ordered HfTe0.5Se1.5 (space group P-3m1, No. 164) by HSE -> computed monolayer band gap 0.70 eV
Mg3Si6P8 (space group P4332, No. 212), substitutional C on the P site (C_P), 8c site (0.35, 0.35, 0.35) by HSE -> (1+/1-) CTL above the VBM 0.70 eV, (1+/1-) CTL below the CBM 1.99 eV
Ba4SrCa8(0001) (space group R-3m, No. 166), Ba termination above Ca and Ca by r²SCAN -> Ba surface-atom displacement along the outward normal, referenced to the slab center 0.13 angstrom
CH3NH3AsO2·H2O(001) (space group P21, No. 4), H termination above O, from the bulk band edges by r²SCAN+rVV10 -> EA 1.3 eV
CaMgGe (space group Pnma, No. 62), substitutional Tm on the Ca site (Tm_Ca), growth conditions giving the lowest defect formation energy by r²SCAN with HSE06 band edges (remark: further charges may be stable) -> energy of defect formation with the Fermi level at the gap centre 0.40 eV
SrCrF4 (space group I4/mcm), (001) surface, ending in half a plane of Cr over 2 F, from the bulk band edges by HSE -> EA 1.8 eV
CaSb10O10S6 (space group C2/c, No. 15), substitutional Sn on the Sb site (Sn_Sb), at (0.23, 0.41, 0.13), Wyckoff 8f by r²SCAN with HSE06 band edges (remark: further charges may be stable; The perfect crystal gains by a distortion that a defect or a carrier set off in another calculation, so it is probably unstable at 0 K, and these numbers are for the undistorted form) -> (1+/1-) CTL above the VBM 0.84 eV, (1+/1-) CTL below the CBM 1.67 eV
Ca3Ni7B2 (space group R-3m), (01-12) surface, ending in Ni over CaNi by r²SCAN -> electron work function 3.5 eV